{"compound": "Al₂Cu₂Te₃S", "space_group": "C2", "method": "r²SCAN", "high-frequency dielectric constant ε∞": 8.07, "lowest zone-centre optical mode frequency [1/cm]": 65, "max. Gamma-point phonon frequency (incl. LO/TO splitting) [1/cm]": 417}
{"compound": "magnesium iron aluminum germanide Mg₃FeAl₃Ge₂", "space_group": "P6̄2m", "method": "r²SCAN", "compression modulus [GPa]": 76}
{"compound": "vanadium sulfide VS₃", "space_group": "P2₁/m", "method": "r2SCAN+rVV10", "phonon mean-free-path at a normalised accumulated thermal conductivity of 0.5 at 300 K (Peierls–Boltzmann equation, r²SCAN) [nm]": 27.9, "four-phonon scattering rate of heat-carrying phonons normalized to their total rate at 300 K (Boltzmann equation, r2SCAN functional) [%]": 14.9, "increase in lattice thermal conductivity on isotopic purification at 300 K (dispersion-corrected r2SCAN) [%]": 0.5}
{"compound": "barium hexaselenohypodiphosphate", "space_group": "P2₁/c", "method": "r2SCAN+rVV10", "net magnetic moment μ [μB per atom]": 0.00}